Crystal; Space group; System; Functional; Remark; Result
antipolar orthorhombic (Pbca) Hf0.5Zr0.5O2 with Al on 6.25% of the cation sites and F on 3.12% of the anion sites; -; stress-free, one quasi-random Hf15Zr15Al2O62F2 cell; HSE06 on r2SCAN+rVV10 geometries; not checked against measurements; "highest occupied energy level vs. that of the polar Pca2_1 polymorph, aligned on the anions 0.09 eV; CBM relative to the polar Pca21 phase's CBM, anion-aligned -0.17 eV"
gaseous AlMe2(tBu); -; name: (tert-butyl)dimethylaluminium; binary-encounter-Bethe (BEB) theory on G0W0 levels//ωB97X-D3(BJ); not checked against measurements; "k_ion (Maxwellian electrons, kBT = 2 eV) 5.8e-16 m³/s; k_ion (Maxwellian electrons, kBT = 3 eV) 4.7e-15 m³/s; k_ion (Maxwellian electrons, kBT = 5 eV) 3.1e-14 m³/s; k_ion (Maxwellian electrons, kBT = 10 eV) 1.6e-13 m³/s"
monoclinic hafnium oxide; -; Y at the Hf position complexed with Sn at the Hf position, charge 0, spin 1/2, about C1 symmetry, nucleus: Y with 7 O at 2.15 to 2.39 Å, part of the defect, 4.5 Å from the atom with the most spin; r2SCAN on HSE06 geometries; -; Voronoi spin population of the atom 0.008 electrons
amorphous InGaO_x (In/Ga = 2/1); -; "Ga atom (bonded to 4 O; 2.93 Å from the defect) at an O vacancy holding two H (charge 0; as two H on metals; the missing O was bonded to 4 In; nearest metals In at 2.2 Å, In at 2.2 Å, In at 2.3 Å, In at 2.4 Å and Ga at 3.7 Å)"; LAK on r2SCAN geometries; "such values missed their lab check; a learned potential made the glass"; ⁷¹Ga quadrupole coupling C_Q (eQV_zz/h) 21.4 MHz
amorphous In2O3; -; "O atom (bonded to 3 In; 2.36 Å from the defect) at interstitial H (charge +1; as a hydroxyl; nearest metals In at 2.5 Å, In at 2.6 Å, In at 2.6 Å, In at 3.0 Å and In at 3.4 Å)"; r²SCAN; "not checked against measurements; a learned potential made the glass; without the cell's charged background, about 0.2 eV higher per unit of positive charge; with the core hole its sign may differ"; "ΔEB(O 1s, initial state) with respect to the pristine-film O average 0.02 eV; initial-state ΔBE(O 1s) vs. the same atom without the defect 0.14 eV"
cubic RuTi; Pm-3m, #221; Zr at the Ti position, element-rich limits at μi = μi(pure element) or where a vacancy formation energy reaches zero, other compounds neglected; RPBE on r2SCAN geometries; not checked against measurements; "Zr impurity formation energy in the Ru-rich limit, referenced to bulk Zr -0.97 eV; Zr impurity formation energy in the Ti-rich limit, referenced to bulk Zr 0.51 eV"
a-In–Ga–Zn–O with cation ratio In:Ga:Zn = 1:3:2; -; "O atom (of a hydroxyl; neighbours Ga at 1.91 Å (which has 4 O), Ga at 1.94 Å (5 O); H at 0.997 Å; 1.0 Å from the defect) at interstitial H (charge +1; as a hydroxyl; nearest metals Ga at 2.4 Å, Ga at 2.5 Å, Ga at 2.5 Å, Zn at 2.6 Å and In at 3.1 Å), smeared by 1 eV, energy axis anchored to the peak position measured for ZnO"; r2SCAN with half a core hole; "not checked against measurements; a learned potential made the glass"; "cross section at the 1st of 2 maxima in the O K-edge NEXAFS spectrum 0.75 Mb; σ_peak (O K-edge, 2nd of 2 peaks) 1.75 Mb"
interstitial O defect in the near-interface region of model 3 of the SiO2/Si(001) stack; -; depth 0.1 Å in Si (interface 1), bonded to 2 Si in charge state 0 and to 2 Si in charge state -2; HISS; "one site in one model; its rebonding leaves an atom further out short of a bond; the same calculation in HSE06 missed its lab check"; effective electron correlation energy, U_eff, of the defect in charge state -1 -2.79 eV
Al(C2H5)3 adsorbed on the Al/Ni-terminated (110) surface of NiAl at an acetylacetonate precoverage of 2.4 nm⁻²; -; 1.64 nm² cell, acac: acetylacetonate; rev-vdW-DF2; -; "longest intra-adsorbate Al-C bond length 2.01 angstrom; max. C-C bond length (adsorbate) 1.54 angstrom"
low-cristobalite SiO2(101) (single-silanol coverage: 4.9 nm⁻²); -; "band of the Si-O stretch of O bonded to Hf and Si (mixed with the Hf-O stretch of O bonded to Hf and Si; one mode per cell) at the reacting site after the step O-H* + HfCp(NMe2)3 → O-Hf(C5H5)(NMe2)2* + HNMe2, cell area 1.6 nm²"; r2SCAN+rVV10; "not checked against measurements; the product may have lower forms"; out-of-plane IR intensity per cell 380 km/mol
Hf0.5Zr0.5O2 (polar orthorhombic Pca2₁) doped with Mg on 6.25% of the cation sublattice and charge-balanced by vacancies on 3.12% of O sites; -; Hf15Zr15Mg2O62 SQS (one configuration), (001) film strained biaxially by +2%, collective polarization reversal with role reversal of polar and spacer layers; HSE06 on r2SCAN+rVV10 geometries; not checked against measurements; ferroelectric switching barrier 28.9 meV per formula unit
SiO2 on 4H-SiC(11-20); -; "Si atom (bonded to 1 O at 1.83 Å and 3 C at 1.85 to 1.86 Å; 1.9 Å from the defect's centre; 2.3 Å into the 4H-SiC from the interface) at a C vacancy (charge +1; spin moment 1 μB; 2.2 Å into the 4H-SiC from the interface) in a stack"; PBEsol ΔSCF on HSE06 geometries; "atoms' shifts narrowly missed their lab check; one small model of the interface; the mean of any spin-split line; atoms move off their sites; the frozen core made Si's shifts 12% too large in test molecules"; shift in the silicon 2p core-electron binding energy from its mean inside the pristine 4H-SiC 1.36 eV
missing O atom with 2 H atoms added, near the boundary of amorphous Al2O3 on amorphous SiO2; -; within non-crystalline Al2O3, 5.2 Å from interface no. 1; HSE; "one site in one model; includes a wider rearrangement of the stack; the passivant doesn't stay bonded at the defect; not checked against measurements"; binding energy of 2 H relative to free atoms (positive = bound), in charge state +1 before and after 3.73 eV
otherwise H-terminated Si(110); -; "band of the Si-O stretch of OH bonded to Si (mixed with the bend of OH bonded to Si; motion of the slab's own bonds; one mode per cell) at the reacting site after the step H2O(g) → OH* + H* (at two bonded surface atoms (bare Si and bare Si)), cell area 1.3 nm²"; GGA-PBEsol; the product may have lower forms; mean length of the bonds involved in the stretch 1.672 angstrom
reaction of B(CH3)3 with CH3OH to form B(CH3)2(OCH3) and CH4 in the gas phase; -; -; ωB97X-D3(BJ); -; "length of the newly formed B–O bond in the first product 1.37 angstrom; MBO of the newly formed B–O bond in product 1 1.35; partial atomic charge (Hirshfeld) on B in product 1 0.22 e; length of the new hydrogen–carbon bond in the second reaction product 1.10 angstrom; second-product Mayer bond order for the newly created H–C bond 1.00"
HCOOH adsorbed on Ge(100)-(2×1), with one OH and one H on each dimer, and every OH on the same side of the row; -; coverage 0.78 per nm², intact; r2SCAN+rVV10; -; "adsorption-induced deformation energy of the surface 0.12 eV; adsorbate strain energy (distortion/interaction analysis) 0.11 eV; interaction energy of the deformed adsorbate and surface -1.10 eV; nonlocal dispersion contribution to the adsorption energy -0.16 eV; ΔZPE of adsorption 0.03 eV; maximum adsorbate vibrational wavenumber (harmonic approximation) 3015 cm⁻¹"
shorted metal-ferroelectric-metal structure of Pca2_1 Hf0.5Zr0.5O2(001) with W(110) as top and bottom electrodes; -; 8 cation monolayers, chemically ordered alloy, epitaxially strained bcc W, ideal abrupt monodomain, nonpolar reference cubic fluorite, P up from the bottom to the top electrode, single interstitial H between cation planes 6 and 7 (from the bottom), one per 79 Å² of cell area, charge-neutral, planes counted from the interface P points away from (the bottom); r2SCAN+rVV10; not checked against measurements; "N(EF) in cation plane 7 0.0086 per eV per cation; N(EF) in cation plane 8 0.22 per eV per cation"
Ti–N bond scission by H3PO4(aq) in the Ti(OH)3-NHTi(OH)3 cluster model of an oxidized Ti nitride surface; -; 3 extra explicit H2O, [etchant] = 1 M, incoming ligand coordinates to the metal first; LC-ωPBE-D3(BJ)/SMD//B3LYP-D4; "this method missed its lab check; rough, as its top isn't a saddle; the metal has fewer neighbors than in many solids, so may react far more easily than its film; the metal may hold too few waters; ωB97M-V's barriers on metals are below measured ones; forms with a further bridge, which can be much lower, were left out"; log10 of the reaction rate per bond in 1/s from the Eyring equation at 25 °C with 1 M etchant 4.9
V_O close to an interface of Si(001)/SiO2/Al-doped HfO2; -; 0.8 Å into the amorphous SiO2 from interface 2, the first interface of SiO2 with HfO2, total charge 0, reaction: Si-Si + a free H atom → Si• + H-Si, or a bridge of H; r2SCAN+rVV10; "one path at one site in one model; may include a change elsewhere in the stack; the start is hardly a minimum; not checked against measurements"; initial-state energy vs. neutral site plus a gas-phase H atom -0.10 eV
a-As2Se3; -; reaction Se-Se + H2O → Se-OH + H-Se of one molecule with one Se-Se bond, at one typical 2.36 Å bond, attacked Se bonded to 1 Se and 1 As, leaving Se bonded to 1 Se and 1 As at 108° to the bond; PBE0-D3(BJ) on r2SCAN+rVV10 geometries; a learned potential made the glass; "calculated E_LUMO − E_HOMO at Γ for the starting cell without the molecule 2.58 eV; calculated Eg(Γ) of the cell in the reactant complex 2.59 eV; calculated HOMO–LUMO gap of the product cell at Γ 2.62 eV"
H interstitial defect in the vicinity of the orthorhombic HfO2(100)/a-SiO2 interface; -; depth 4.0 Å in o-HfO2 (from interface 2), 1 O neighbours at q = +1, 3 Hf neighbours at q = -1; HSE; "one site in one model; this method missed its lab check; includes rebonding"; ΔQ = (Σ mi ΔR_i²)^½ between charge states +1 and -1 8.4 amu^½ Å
surface step Si2H6* + I* → SiH3SiH2* + HI* on the Si-terminated Mo3Si(110) surface carrying 5.9 preadsorbed I per nm²; -; surface cell area 1.35 nm²; optB88-vdW//rev-vdW-DF2; "the same calculation in rev-vdW-DF2 missed its lab check on clean surfaces' barriers; it may split as it lands; the barrier may be too high, as the path starts above the reactants' lowest state; the layer rearranges into a higher form than its reference, and a lower one may exist"; transition-state energy relative to the separately adsorbed reactants 1.51 eV
hexagonal Ti2AlN; P63/mmc, #194; vanadium at an interstitial site; r²SCAN; -; "magnetic moment on the V atom 1.80 Bohr magnetons; relaxation volume 12.8 Å³; d_min(V-Al) 2.31 angstrom; d_min(V-Ti) 2.54 angstrom"
hexagonal lanthanum oxide; -; C at the O position, overall spin moment 1 μB when the defect charge is +3, 2 μB when it is +2, metastable arrangement when it is +2; HISS; "one charge is never the lowest (negative U); a lower electronic state was found; the host also self-traps holes; such values missed their lab check"; PL FWHM (0 K, hole capture, initial charge +2) 0.44 eV